Calculated properties

Compound  Case  Theory  Remark  Harmonic normal-mode frequency [cm-1]
(101) surface of α-cristobalite SiO2 with 4.9 Q³ silanols/nm²  band of the Si-O stretch of OH bonded to Si and Ta (mixed with the Si-O stretch of OH bonded to Si; one mode per cell) at the reacting site before the step Ta-O-H* + HfCl4 → Ta-O-HfCl3* + HCl (earlier: TaCl5 binds at O-H and loses Cl as HCl, then H2O replaces the grafted group's Cl with OH, releasing HCl (four times)), lateral cell size 1.6 nm²  rev-vdW-DF2  such values missed their lab check in r2SCAN+rVV10  862